{"compound": "bare monoclinic HfO2(-111)", "system": "recoil ejection of O from the surface, kick along the outward normal to the O atom, which has 4 O-Hf bonds to the surface and lies 1.94 Å below the highest atom, 1.31 nm² cell at 0 K", "method": "r²SCAN", "remark": "not checked against measurements", "energy cost of removing a neutral oxygen atom with all atomic positions fixed [eV]": 9.57}
{"compound": "initially bare Si(100), with buckled dimers (p(2×2)), then modified (added HBr: 5.1 per nm²)", "system": "recoil ejection of SiHBr from the surface, kick along the outward normal to the group SiHBr as a whole, which has 2 Si-Si bonds to the surface and whose Si lies 2.12 Å below the highest atom, 1.18 nm² cell at 0 K", "method": "PBEsol on r2SCAN geometries", "remark": "the same calculation in r2SCAN missed its lab check on differences between elements' cohesive energies", "E_removal (neutral SiHBr to infinite separation, unrelaxed) [eV]": 4.26}